Calculated properties

- Al2CoFe4 (R-3m, rhombohedral), (11-23) face: r²SCAN surface energy 2.28 J/m2
- ordered Gd3Ga0.875Al0.125O6 (Cm, monoclinic), (0 2 1) face: r²SCAN surface energy 1.06 J/m2
- AgCdCuSiTe4 (I-4, tetragonal), (1 0 1) face, differently terminated: r²SCAN+rVV10 surface energy 0.48 J/m2
- CaMg2Rh (Pnma, orthorhombic), (0 0 1) face: r²SCAN surface energy 0.88 J/m2
- CuBe2GaTe4 (I-42m), (102) surface: r²SCAN surface energy 0.41 J/m2
- F48SSe7 (R-3, rhombohedral), (02-21) face: r²SCAN+rVV10 surface energy 0.12 J/m2
- Mg2Ni3Si (R-3m, rhombohedral), (20-25) face, non-spin-polarized: r²SCAN+rVV10 surface energy 2.17 J/m2
- IrMnY (Imma, orthorhombic), (1 1 2) face: r²SCAN surface energy 1.79 J/m2